rev-vdW-DF2 on r²SCAN+rVV10 geometries gives the reaction Si-H + H2O → Si-OH + H2 of one molecule with one Si-H bond in hydrogenated amorphous silicon (a-Si:H) containing 10% hydrogen (H$_{12}$Si$_{108}$ supercell) (at one 1.49 Å bond picked as typical, with the attacked Si bonded to H at 1.49, H at 1.49, Si at 2.30 and Si at 2.30 Å, and the leaving H to 1 Si) (remark: not checked against measurements; a learned potential made the glass; some cells of the glass have a lower form) an insertion energy of the intact molecule from the gas phase to a site beside the bond in the empty glass of 0.48 eV.
r²SCAN with semicore states gives an O atom (bonded to 1 In, 1 Ga and 1 Zn at 1.83 to 2.18 Å) in amorphous InGaZnO4 (defect-free, quenched sample 4) (remark: such values missed their lab check; a learned potential made the glass) a ¹⁷O quadrupole coupling constant (C_Q) of 5.27 MHz.
r²SCAN ΔSCF predicts that an In atom (neighbours O at 2.09, 2.10, 2.15, 2.16, 2.19 and 2.58 Å; nearest metal Zn at 3.03 Å) in amorphous mixed oxide of indium, gallium and zinc in the atomic proportions 2:1:1 (quenched, defect-free, sample ID 7) (remark: not checked against measurements; a learned potential made the glass) has an In 3d core-level shift (CLS) from the mean In binding energy in the pristine film of -0.30 eV.
LAK on r²SCAN geometries gives an O atom (bonded to 4 Zn; 2.66 Å from the defect) at interstitial H (charge -1; as H on metal; nearest metals Zn at 1.7 Å, Zn at 1.7 Å, In at 2.6 Å, Zn at 2.8 Å and Zn at 3.0 Å) in amorphous In-Zn oxide (In:Zn = 1:3) (remark: such values missed their lab check; a learned potential made the glass; usually not the lowest form at this charge; includes a lasting rearrangement of the glass) a ¹⁷O quadrupole coupling constant (C_Q) of 2.36 MHz.
scalar-relativistic r²SCAN gives a pair of neutral W and Pt atoms in vacuum (lowest-energy spin-unrestricted solution found) an expectation value of the total spin-squared operator S² at r = 1 Å of 6.03, an expectation value of the total spin-squared operator S² at r = 1.1 Å of 6.01, an expectation value of the total spin-squared operator S² at r = 1.2 Å of 6.01, an expectation value of the total spin-squared operator S² at r = 1.3 Å of 6.01, an expectation value of the total spin-squared operator S² at r = 1.4 Å of 6.01 and an expectation value of the total spin-squared operator S² at r = 1.5 Å of 2.08.
HSE06 predicts that an interstitial boron atom in monoclinic HfO$_{2}$ (P2$_{1}$/c, monoclinic) (charge 0, spin 1/2, about C1 symmetry, nucleus: Hf with 7 O at 2.04 to 2.23 Å, 2.97 Å from the atom with the most spin) (remark: hardly checked against measurements for such a metal; this charge is never the stable one; the orbital term is left out, and may be large; the isotropic part lacks core polarization) has an isotropic component of the ¹⁷⁷Hf hyperfine tensor of 25.5 MHz and a ¹⁷⁷Hf anisotropic hyperfine parameter b (A∥ = a + 2b) of 1.31 MHz.
ωB97X-D3(BJ) gives gaseous AlH(SH) (name: hydrido(sulfanyl)aluminium) a r(Al-H) (center to ligand) of 1.595 Å, a r(Al-S) of 2.187 Å and an angle subtended at Al by H and S of 114 °.
r²SCAN with semicore states predicts that an O atom (bonded to 3 In at 2.03 to 2.14 Å) in amorphous mixed oxide of indium, gallium and zinc in the atomic proportions 10:1:1 (quenched, defect-free, sample ID 3) (remark: such values missed their lab check; a learned potential made the glass) has a ¹⁷O quadrupole coupling constant (C_Q) of 3.69 MHz.
r²SCAN+rVV10 predicts that single Re atom on freestanding pristine monolayer InSe (at the first-order saddle point of the penetration path) (remark: the spin state depends on the k-mesh) has a μ_Re (Hirshfeld) of 4.98 μB and a total spin moment M$_{tot}$ of 5 μB.
ωB97M-V/SMD//B3LYP-D4 gives the silicon nitride cluster model Si(NHSiH$_{3}$)$_{2}$(OH)-NHSiH$_{3}$ in the second intermediate state of its NH$_{3}$-facilitated Si–N hydrolysis in water (3 further explicit waters, etchant at 1 mol/L, associative path; at this point: adduct) a Si-N WBO (bond to leaving group) of 0.69, a net atomic charge of the silicon centre from intrinsic atomic orbitals of 1.72 e and an IAO charge on the leaving N of -1.15 e.
HSE06 on r²SCAN geometries predicts that an extra Cu atom in amorphous La2O3 (Fermi level at mid-gap) (remark: not checked against measurements; a learned potential made the glass) has a most stable charge state of 1 e.
binary-encounter-Bethe (BEB) theory on Hartree-Fock orbitals with an ωB97M-V threshold predicts that gaseous Ir(PF3)2 (name: bis(trifluorophosphine)iridium) (remark: not checked against measurements; Hartree-Fock's electronic state may differ from DFT's) has a Maxwellian electron-impact ionization rate coefficient at T$_{e}$ = 2 eV of 4.1e-16 m³/s, a Maxwellian electron-impact ionization rate coefficient at T$_{e}$ = 3 eV of 2.8e-15 m³/s, a Maxwellian electron-impact ionization rate coefficient at T$_{e}$ = 5 eV of 1.7e-14 m³/s and a Maxwellian electron-impact ionization rate coefficient at T$_{e}$ = 10 eV of 8.9e-14 m³/s.
r²SCAN-D4/SMD//B3LYP-D4 with no outer waters predicts that the aqueous equilibrium [TiOF2(OH)2]²⁻ + HF ⇌ [TiOF3(OH)]²⁻ + H2O (remark: not checked against measurements, and ωB97M-V/SMD's mean absolute error on binding constants is 8.1 log units) has a decimal logarithm of the equilibrium constant K at 25 °C of 12.5.
r²SCAN + T-matrix and Boltzmann transport gives silicon-site germanium in zincblende SiC (BTE-RTA at 300 K, neutral defect density of 1e20 cm^-3) (remark: this method missed its lab check; may not be converged in the phonon mesh) a frequency below which phonons carry 50% of the heat of 2.8 THz and a phonon mean free path at 50% cumulative thermal conductivity of 1000 nm.
HSE06 gives silicon-site manganese in zincblende SiGe (atomically ordered alloy, global-minimum geometry for each charge state q) (remark: not checked against measurements) a relaxation volume in charge state 0 of 6.9 Å^3, a min. slope of formation energy vs. (001) biaxial tensile strain across orientational variants of the defect, charge 0 of -85 meV/%, a largest (most positive or least negative) strain derivative of the formation energy among defect orientations, (001) biaxial tension, q = 0 of -29 meV/%, a strain derivative of the defect formation energy for uniaxial stress along [110] (tensile strain positive), charge state 0, minimum over defect orientations of -83 meV/% and a dE_f/dε for uniaxial stress ∥ [110] (ε > 0 in tension, q = 0, max. over orientations) of 1 meV/%.
ωB97M-V//ωB97X-D3(BJ) predicts that the O⁻ + IrBr$_{2}$⁺ ion-pair channel of gas-phase IrOBr$_{2}$ under electron impact (remark: not checked against measurements; a ground state's spin is unsure) has a thermochemical threshold at 0 K of 12.33 eV.
rev-vdW-DF2 predicts that adsorbed cyclo[CH$_{2}$CH$_{2}$CH$_{2}$CH$_{2}$CH] on the Si-terminated CoSi$_{2}$(111) surface has a shortest C–Si bond length between adsorbate and surface of 1.93 Å and a longest C-C bond length in the adsorbate of 1.56 Å.
LDA gives tetragonal (P42/nmc) HfO2 with La on 6.25% of the cation sites and compensating vacancies on 1.56% of the O sites (clamped to the polar phase's (001) plane at -1% biaxial strain, in its own lowest orientation, one quasi-random Hf30La2O63 cell) (remark: not checked against measurements; the tetragonal cell is distorted, and is tetragonal only on average) a smallest pseudocubic lattice constant of 4.953 Å, an intermediate pseudocubic lattice parameter of 5.095 Å and a maximum pseudocubic lattice parameter of 5.159 Å.
rev-vdW-DF2 gives the reaction MoO(OH)Cl2* → MoOCl2* + OH* on Si-terminated Mo3Si(110) a TS Mo···O distance (bond cleavage) of 2.67 Å, a magnitude of the imaginary frequency at the transition state in the rigid-slab approximation of 132 1/cm, a net Bader charge of the adsorbate at the transition state of -2.18 e and a ZPE(TS) − ZPE(reactant state) of -0.04 eV.
r²SCAN+rVV10 gives Pca2₁ Hf$_{0.5}$Zr$_{0.5}$O$_{2}$ with 6.25% Ge on the cation sites ((001) film, +1% biaxial strain, one Hf$_{15}$Zr$_{15}$Ge$_{2}$O$_{64}$ SQS) an ECN of O of 3.2 and an average bond length l$_{av}$ of O of 2.113 Å.
PBEsol on HSE06 geometries predicts that an N vacancy (charge -1; 3.0 Å into the amorphous Si4O5N2 from the interface; nearest its centre are O at 0.2 Å, Si at 1.7 Å and Si at 1.8 Å) in a stack of Si(001)–Si$_{4}$O$_{5}$N$_{2}$ interface (remark: atoms' shifts narrowly missed their lab check; one small model of the interface; atoms move off their sites) has a defect-induced O 1s BE shift without final-state effects (one atom 2.8 Å from the defect center, lower signed value of the 2 site types there) of -0.27 eV, a defect-induced initial-state O 1s binding-energy shift for one atom 2.8 Å from the defect center (higher-valued of 2 site types at that distance) of -0.21 eV, an initial-state N 1s XPS shift produced by the defect at a single atomic site 2.8 Å from its center of -0.39 eV, an initial-state Si 2p XPS shift produced by the defect at a single atomic site 2.9 Å from its center of -0.36 eV, an initial-state O 1s XPS shift produced by the defect at a single atomic site 3.0 Å from its center of -0.27 eV and an initial-state Si 2p XPS shift produced by the defect at a single atomic site 3.0 Å from its center of 0.01 eV.
ωB97M-V/SMD//B3LYP-D4 with no outer waters predicts that aqueous [Ti(H3SiO4)(OH)(H2O)4]²⁺ (octahedral, singlet, ligand bound by 1 O, protonated at O ×3; ligand, in any protonation state: silicate) has a WBI between Ti and the ligand's donor O of 1.08, a Wiberg index for the titanium–hydroxide bond of 1.22, a min. Ti–O(aqua) Wiberg bond order (WBO) of 0.31 and a max Wiberg BO for Ti–aqua bonds of 0.42.
ωB97X-D3(BJ) gives gaseous SnCl(OH)3⁺ (doublet, cation of: chlorotrihydroxotin) a r(Sn-Cl) of 2.225 Å, a smallest tin–oxygen internuclear separation (central atom to ligand) of 1.890 Å, a longest Sn(center)–O(ligand) distance of 2.008 Å, a narrowest Cl–Sn–O angle of 113 °, a largest ∠Cl–Sn–O of 127 ° and a smallest O–Sn–O bond angle of 68 °.
scalar-relativistic PBE0 predicts that a pair of neutral Cr and Au atoms in vacuum (zero of energy at infinitely separated atoms, lowest electronic state obtained) (remark: not checked against measurements) has an interaction energy ΔE$_{int}$ at 0.7 Å of 736.0 eV, an interaction energy ΔE$_{int}$ at 0.8 Å of 424.9 eV, an interaction energy ΔE$_{int}$ at 0.9 Å of 255.0 eV, an interaction energy ΔE$_{int}$ at 1 Å of 157.4 eV, an interaction energy ΔE$_{int}$ at 1.1 Å of 99.07 eV and an interaction energy ΔE$_{int}$ at 1.2 Å of 63.66 eV.
r²SCAN+rVV10 predicts that H-adatom-decorated Cr_W in isolated 1L 2H-WSe$_{2}$ has a charge state with the lowest formation energy at midgap E$_{F}$ of 0.00 e.
transition-state theory on r²SCAN+rVV10 predicts that the reaction O-H* + TaCl5 → O-TaCl4* + HCl at a full inhibitor layer of (dimethylamino)trimethylsilane (bound by SiMe3(NMe2) + H* → SiC3H9* + C2H7N; 2.8 per nm²) on amorphous SiO2 with 4.1 OH per nm² (1.45 nm² cell, gas at 10 Pa) (remark: not checked against measurements; one patch of a glass that a learned potential made; the slab has a lower form; with estimated vibrations) has a log10(r$_{net}$ / s⁻¹) per site at 250 °C, competing reactions neglected of -14.1, a log10(r$_{net}$ / s⁻¹) per site at 400 °C, competing reactions neglected of -10.7 and a log10(r$_{net}$ / s⁻¹) per site at 550 °C, competing reactions neglected of -8.4.
ωB97M-V//ωB97X-D3(BJ) predicts that gaseous InHMeCl (name: chlorohydrido(methyl)indium) (remark: not checked against measurements) has an ionisation energy (vertical) of 10.23 eV, an IE_ad of 9.31 eV, an EA_v of 0.09 eV, an electron affinity (adiabatic) of 0.92 eV and an anion vertical detachment energy of 1.83 eV.
PBEsol predicts that the polar Pca2₁ phase of Hf$_{0.5}$Zr$_{0.5}$O$_{2}$ with 6.25 cat.% Ca and compensating vacancies on 3.12% of O sites ((111)-oriented film, ε = 0% (biaxial), one Hf$_{15}$Zr$_{15}$Ca$_{2}$O$_{62}$ special quasirandom structure, monodomain, x1 along the long cell axis, x3 along P referenced to fluorite) (remark: not checked against measurements) has a C11 of 344 GPa, a C22 of 358 GPa, a C33 of 363 GPa, a C23 of 125 GPa, a C13 of 116 GPa and a C12 of 142 GPa.
ωB97X-D3(BJ) predicts that gaseous WO2F⁺ (singlet, cation of: fluorodioxotungsten) has a vibrational zero-point energy of 0.242 eV.
DD-r²SCAN predicts that a complex of an interstitial carbon atom and a substitutional gallium impurity in diamond cubic Si (Fd$\bar{3}$m, cubic) (total spin moment of 0 μB in the +1 charge state and 1 μB in the 0 charge state, with a metastable structure in the 0 charge state) (remark: it has rearranged away from the named sites; from an extrapolated curve; such values missed their lab check) has a lattice relaxation energy in charge state 0, starting from the relaxed structure of charge state +1 of 0.41 eV.
r²SCAN on r²SCAN+rVV10 geometries gives a surface Si atom (bonded to 4 Ni and Si, and to C of the adsorbate; 0.2 Å above the adsorbate-free surface's top heavy atom; one of 2 alike) beside reacted InMe3 (split into CH3In (on Ni and Si) and 2 × CH3 (on Si)) on clean NiSi(010) slab (Miller indices referred to the Pnma cell with b shortest) (areal coverage of 0.89 per square nanometer) (remark: the thin slab distorts; the surface is metastable, as it has a lower form; other products may be lower) an initial-state Bader charge of Si (no core hole) of 1.06 e, a net Bader charge of the core-ionized silicon atom, core-hole charge included of 0.11 e and a difference between the highest and lowest initial-state Si 2p3/2 shifts of like atoms of 0.10 eV.
r²SCAN+rVV10 predicts that an unsupported 6-cation-layer (101) slab cleaved from ferroelectric o-ZrO$_{2}$ (Pca21) (P along c, adsorption of 1 OH⁻ on the P+ surface and 1 H⁺ on the P− surface per 37 Å²) (remark: not checked against measurements; sensitive to the arrangement of H) has a vacuum level offset ΔE$_{vac}$ (positive polar face minus negative polar face) of -0.01 eV and an IP − IP_bare (each from the bulk valence band edge and averaged over both faces) of -0.30 eV.